Computed values

formula & symmetry & system & method & remark & result \\
\hline
rutile SnO2 & P42/mnm & Ni on Sn's site, net spin 3 μB at charge -1 and 2 μB at charge -2 & HSE06 hybrid DFT & the spin is unsure; such energies were too low in their lab check & vertical emission energy if radiative (electron capture at charge -1) 0.15 eV; vertical photoionization energy (electron release from charge -2) 1.60 eV; vertical emission energy if radiative (hole capture at charge -2) 1.27 eV; vertical photoionization energy (hole release from charge -1) 2.71 eV \\
AlN & - & hafnium atom occupying an aluminum lattice site adjacent to a gallium atom occupying an aluminum lattice site (Hf$_{\mathrm{Al}}$–Ga$_{\mathrm{Al}}$), charge 0, spin 1/2, about C1 symmetry, nucleus: Al with 4 N at 1.87 to 1.89 Å, 3.27 Å from the atom with the most spin & r2SCAN on HSE06 geometries & - & quadrupole coupling eQVzz/h of ²⁷Al 1.30 MHz; net spin on the atom (in its Voronoi cell) 0.009 electrons \\
a Ga vacancy with added 3 H near the interface of Al2SiO5 on GaN(0001) & - & 3.5 Å into the GaN from interface 1, the Ga face, (0001), of GaN against Al2SiO5 & HSE06 hybrid DFT & one site in one model; includes a wider rearrangement of the stack; an unsure charge correction; its depth differs with its charge; this method missed its lab check & transition level above valence band of GaN (+6/+5) 0.74 eV; transition level above valence band of GaN (+5/0) 0.93 eV \\
α-cristobalite SiO$_2$(101) with a single-silanol density of 4.9 nm⁻² & - & reaction O-Hf(OiPr)3* → O-HfH(OiPr)2* + Me2C=O (β-hydride elimination; following O-H* + Hf(OiPr)4 → O-Hf(OiPr)3* + iPrOH; the grafted Hf is bonded to one O and one OH of the surface), periodic cell with a 1.63 nm² cross section & transition-state theory on RPBE//r2SCAN+rVV10 & not checked against measurements; the products lie above the transition state & log10 of the rate constant of crossing the barrier in s⁻¹ (100 °C) -9.4; log10 of the rate constant of crossing the barrier in s⁻¹ (200 °C) -4.6; log10 of the rate constant of crossing the barrier in s⁻¹ (300 °C) -1.5; log10 of the rate constant of crossing the barrier in s⁻¹ (400 °C) 0.7 \\